First-principles data

Li2Cd2Zn in P4/m by r²SCAN → energy of formation -0.17 eV per atom
YTe5 in P4/nmm by r²SCAN+rVV10 → energy of formation -0.67 eV per atom
CrVO4 in Cmmm by r²SCAN → energy of formation -2.43 eV per atom
Hg3SiO2F6 in P-3m1 by r²SCAN+D4 → energy of formation -2.01 eV per atom
Zr2TiPt in P42/mmc by r²SCAN → energy of formation -0.58 eV per atom
BaSbO3 in Fm-3m by r²SCAN → energy of formation -2.20 eV per atom
YBi2Te in P4/nmm by r²SCAN+rVV10 → energy of formation -0.77 eV per atom
CaPb4O5 in I4/m by r²SCAN → energy of formation -1.55 eV per atom